Formula	Space group	Case	Functional	Result
NiZnCl6	R-3	-	SevenNet-0 (machine-learned potential)	elastic stiffness coefficient c44 7.70 GPa; VRH Poisson's ratio 0.335; longitudinal wave velocity of the polycrystalline aggregate 3.345 km/s; shear sound speed (polycrystalline) 1.668 km/s; Debye temperature ΘD from the average sound velocity 200.3 K
Sr2LiO2I	R-3m	-	SevenNet-l3i5 (machine-learned potential)	elastic stiffness coefficient c44 13.38 GPa; VRH Poisson's ratio 0.312; longitudinal wave velocity of the polycrystalline aggregate 4.199 km/s; shear sound speed (polycrystalline) 2.194 km/s; Debye temperature ΘD from the average sound velocity 251.7 K
tetragonal V2Sc2SiGe	I4mm, No. 107	-	PET-OMat-S (machine-learned potential)	elastic stiffness coefficient c44 70.63 GPa; VRH Poisson's ratio 0.304
rhombohedral Pt-Cu compound Pt3Cu4	R3m, No. 160	-	EAM (force field)	elastic stiffness coefficient c44 42.23 GPa; VRH Poisson's ratio 0.372; longitudinal wave velocity of the polycrystalline aggregate 3.857 km/s; shear sound speed (polycrystalline) 1.742 km/s; Debye temperature ΘD from the average sound velocity 248.7 K
tetragonal Ba-La-Y compound BaLa4Y4	I4/mmm, No. 139	at the lattice parameters of BaEu4Y4	SevenNet-0 (machine-learned potential)	elastic stiffness coefficient c44 5.30 GPa; VRH Poisson's ratio 0.397; longitudinal wave velocity of the polycrystalline aggregate 2.529 km/s; shear sound speed (polycrystalline) 1.047 km/s; Debye temperature ΘD from the average sound velocity 104.2 K
In3GaBSb5	R3m	-	PET-OMat-S (machine-learned potential)	elastic stiffness coefficient c44 19.36 GPa; VRH Poisson's ratio 0.305; empirical Vickers hardness estimate 2.907 GPa; longitudinal wave velocity of the polycrystalline aggregate 3.545 km/s; shear sound speed (polycrystalline) 1.878 km/s; Debye temperature ΘD from the average sound velocity 198.0 K
tetragonal Ca-Li-In-Al compound Ca2LiIn3Al4	P-4m2, No. 115	-	MACE-MPA-0 (machine-learned potential)	elastic stiffness coefficient c44 8.30 GPa; VRH Poisson's ratio 0.353; longitudinal wave velocity of the polycrystalline aggregate 3.994 km/s; shear sound speed (polycrystalline) 1.902 km/s; Debye temperature ΘD from the average sound velocity 222.0 K
tetragonal Ca-Pd-Au compound Ca5PdAu4	P4/mmm, No. 123	-	PET-OMAD-S (machine-learned potential)	elastic stiffness coefficient c44 27.96 GPa; VRH Poisson's ratio 0.316; longitudinal wave velocity of the polycrystalline aggregate 3.271 km/s; shear sound speed (polycrystalline) 1.696 km/s; Debye temperature ΘD from the average sound velocity 200.6 K
tetragonal manganese aluminum silicide (MnAlSi)	P4/nmm, No. 129	-	PET-OMat-S (machine-learned potential)	elastic stiffness coefficient c44 67.78 GPa; VRH Poisson's ratio 0.294; longitudinal wave velocity of the polycrystalline aggregate 7.284 km/s; shear sound speed (polycrystalline) 3.934 km/s; Debye temperature ΘD from the average sound velocity 543.2 K
tetragonal ordered Cd0.2Hg0.8S	I-4, No. 82	-	DFT-PBEsol	elastic stiffness coefficient c44 24.59 GPa; VRH Poisson's ratio 0.378; longitudinal wave velocity of the polycrystalline aggregate 3.411 km/s; shear sound speed (polycrystalline) 1.511 km/s; Debye temperature ΘD from the average sound velocity 172.7 K
ScTa6Nb2	P-3m1	-	PET-OMat-S (machine-learned potential)	elastic stiffness coefficient c44 42.39 GPa; VRH Poisson's ratio 0.382; longitudinal wave velocity of the polycrystalline aggregate 3.999 km/s; shear sound speed (polycrystalline) 1.746 km/s; Debye temperature ΘD from the average sound velocity 221.0 K
trigonal Ti-V-Mn compound TiVMn4	P-3m1, No. 164	-	SevenNet-0 (machine-learned potential)	elastic stiffness coefficient c44 23.47 GPa; VRH Poisson's ratio 0.430; longitudinal wave velocity of the polycrystalline aggregate 6.136 km/s; shear sound speed (polycrystalline) 2.145 km/s; Debye temperature ΘD from the average sound velocity 315.9 K
rhombohedral titanium scandium bromide (TiScBr6)	R-3, No. 148	-	SevenNet-l3i5 (machine-learned potential)	elastic stiffness coefficient c44 22.51 GPa; VRH Poisson's ratio 0.165; longitudinal wave velocity of the polycrystalline aggregate 3.190 km/s; shear sound speed (polycrystalline) 2.020 km/s; Debye temperature ΘD from the average sound velocity 214.8 K
tetragonal CuAg2SbTe4	I-4, No. 82	-	PET-MAD-S 1.6 (machine-learned potential)	elastic stiffness coefficient c44 15.10 GPa; VRH Poisson's ratio 0.386; longitudinal wave velocity of the polycrystalline aggregate 3.066 km/s; shear sound speed (polycrystalline) 1.320 km/s; Debye temperature ΘD from the average sound velocity 140.6 K
tetragonal Zr-Mo compound Zr5Mo2	I4/mmm, No. 139	-	PET-OMat-S (machine-learned potential)	elastic stiffness coefficient c44 45.14 GPa; VRH Poisson's ratio 0.325; longitudinal wave velocity of the polycrystalline aggregate 4.712 km/s; shear sound speed (polycrystalline) 2.401 km/s; Debye temperature ΘD from the average sound velocity 291.1 K
K5AgAs2	R-3m	-	PET-OMat-S+D3(BJ) (machine-learned potential)	elastic stiffness coefficient c44 5.25 GPa; VRH Poisson's ratio 0.303; longitudinal wave velocity of the polycrystalline aggregate 3.276 km/s; shear sound speed (polycrystalline) 1.743 km/s; Debye temperature ΘD from the average sound velocity 183.8 K
Ba3Ce4O9	R3	-	MACE-MPA-0 (machine-learned potential)	elastic stiffness coefficient c44 25.71 GPa; VRH Poisson's ratio 0.314; longitudinal wave velocity of the polycrystalline aggregate 4.465 km/s; shear sound speed (polycrystalline) 2.325 km/s; Debye temperature ΘD from the average sound velocity 290.2 K
Zr3PtNiMnAl3	P-6	-	DFT-r2SCAN	elastic stiffness coefficient c44 94.29 GPa; VRH Poisson's ratio 0.306; longitudinal wave velocity of the polycrystalline aggregate 5.711 km/s; shear sound speed (polycrystalline) 3.022 km/s; Debye temperature ΘD from the average sound velocity 395.3 K
hexagonal AlYCO	P63mc, No. 186	-	SevenNet-l3i5 (machine-learned potential)	elastic stiffness coefficient c44 86.57 GPa; VRH Poisson's ratio 0.257; longitudinal wave velocity of the polycrystalline aggregate 7.710 km/s; shear sound speed (polycrystalline) 4.410 km/s; Debye temperature ΘD from the average sound velocity 613.3 K
Hf2AlC	P63/mmc	on the lattice of Ta2AlC	PET-MAD-S 1.6 (machine-learned potential)	elastic stiffness coefficient c44 145.0 GPa; VRH Poisson's ratio 0.243; longitudinal wave velocity of the polycrystalline aggregate 5.865 km/s; shear sound speed (polycrystalline) 3.419 km/s; Debye temperature ΘD from the average sound velocity 465.4 K
TiCoCuAl	F-43m	-	DFT-HSE06	elastic stiffness coefficient c44 100.4 GPa; VRH Poisson's ratio 0.338; longitudinal wave velocity of the polycrystalline aggregate 6.297 km/s; shear sound speed (polycrystalline) 3.119 km/s; Debye temperature ΘD from the average sound velocity 447.0 K
trigonal ordered Zr0.75Ti0.25Bi	P3m1, No. 156	-	SevenNet-l3i5 (machine-learned potential)	elastic stiffness coefficient c44 58.30 GPa; VRH Poisson's ratio 0.389; longitudinal wave velocity of the polycrystalline aggregate 3.176 km/s; shear sound speed (polycrystalline) 1.355 km/s; Debye temperature ΘD from the average sound velocity 154.3 K
trigonal rhodium zinc arsenide (Rh3Zn2As)	P-3m1, No. 164	-	PET-OMAD-S (machine-learned potential)	elastic stiffness coefficient c44 50.40 GPa; VRH Poisson's ratio 0.364; longitudinal wave velocity of the polycrystalline aggregate 4.987 km/s; shear sound speed (polycrystalline) 2.308 km/s; Debye temperature ΘD from the average sound velocity 326.1 K
Mo2CrMn	Fm-3m	-	DFT-HSE06	elastic stiffness coefficient c44 130.7 GPa; VRH Poisson's ratio 0.293; longitudinal wave velocity of the polycrystalline aggregate 7.055 km/s; shear sound speed (polycrystalline) 3.817 km/s; Debye temperature ΘD from the average sound velocity 536.9 K